DFT results

annealed fcc Cu(110) surface with 7.4 randomly deposited N atoms per nm², mean of 2 samples, 108 Å² surface cell by PBEsol + Boltzmann transport (remark: the same calculation in r2SCAN missed its lab check) => fraction of drift momentum lost in surface scattering, 1 - p (0 if specular) 0.851, surface-scattering contribution to the resistivity–thickness product per surface, thick-film limit, averaged over current directions 11.15 μΩ cm nm, surface-scattering contribution to the resistivity–thickness product per surface, thick-film limit, current along [11̄0] 11.79 μΩ cm nm, surface-scattering contribution to the resistivity–thickness product per surface, thick-film limit, current along [001] 10.51 μΩ cm nm